Simulation summary

We ran LDA on LiHf$_{2}$N$_{3}$ in P-3m1 (remark: doubtful: it includes the strain energy of another functional's geometry) and found that its ΔH$_{f}$ is -2.1 eV/atom.

We ran LDA on Mo$_{3}$Se$_{2}$Te$_{4}$ in P3m1 and found that its ΔH$_{f}$ is -0.4 eV/atom.

When SrPbCdO$_{2}$ICl in Cm is calculated with r2SCAN+rVV10, the ΔH$_{f}$ is -1.9 eV/atom.

When VMoPtNi in Pmmm is calculated with LDA, the ΔH$_{f}$ is -0.3 eV/atom.